Computed values

We ran r²SCAN on the (105) Ti₅ON₄ surface (Immm) and found that its vacuum work function is 2.66 eV.
When the (321) Fe₂Be surface (I4/mcm) is calculated with r²SCAN, the vacuum work function is 4.26 eV.
We ran r²SCAN on the (021) Pd₂PtCu surface (Cmmm) and found that its vacuum work function is 5.25 eV.
When the (130) Y₆BiSe₄ surface (Cmcm) is calculated with r²SCAN, the vacuum work function is 2.98 eV.
We ran r²SCAN on the (010) Ag₂Au₂In surface (C2/c) and found that its vacuum work function is 4.53 eV.
We ran r²SCAN on the (10-13) ZrPdPb surface (P6₃/mmc) and found that its vacuum work function is 3.86 eV.
We ran r²SCAN on the (011) orthorhombic TiPd martensite surface and found that its vacuum work function is 4.09 eV.
When the (010) Ta₂BC surface (Cmcm) is calculated with r²SCAN, the vacuum work function is 4.42 eV.